DFT results

Q: What does r²SCAN+rVV10 give for Ba5As2PO (Cmc21)?
A: The heat of formation is -1.61 eV/atom.

Task: estimate the r²SCAN+rVV10 result for C₆H₅BrN₂O₂ (Pna2₁, no. 33).
Answer: heat of formation -0.10 eV/atom

Task: estimate the r²SCAN result for K₅AuF₈ (I4̄, no. 82).
Answer: heat of formation -2.46 eV/atom

Experimentally, TiF4 (amorphous) has a formation enthalpy of -1649 kJ/mol.
Task: estimate the r²SCAN+rVV10 result for TiF₄ (I4/mmm, no. 139).
Answer: heat of formation -3.61 eV/atom

Task: estimate the r²SCAN result for Y3Ir2Al3 (Pnma).
Answer: heat of formation -0.85 eV/atom

Task: estimate the r²SCAN result for U₂Pt₂Sn (P4₂/mnm, no. 136).
Answer: heat of formation -0.83 eV/atom

Task: estimate the r²SCAN result for Y₅RuIr₄ (P4/mmm, no. 123).
Answer: heat of formation -0.76 eV/atom

Q: What does r²SCAN give for YCuGa₃ (I4mm, no. 107)?
A: The heat of formation is -0.54 eV/atom.

Q: What does r²SCAN+rVV10 give for C₆H₁₄N₄ (C2/c, no. 15)?
A: The heat of formation is -0.07 eV/atom.

Q: What does r²SCAN+U give for Ba₄Nb₃VO₁₂ (Im3̄m, no. 229)?
A: The heat of formation is -3.19 eV/atom.

Task: estimate the r²SCAN result for GeIrO₄ (Cmmm, no. 65).
Answer: heat of formation -1.28 eV/atom

Q: What does r²SCAN+rVV10 give for CuMnTe₄ (P2₁/c, no. 14)?
A: The heat of formation is -0.21 eV/atom.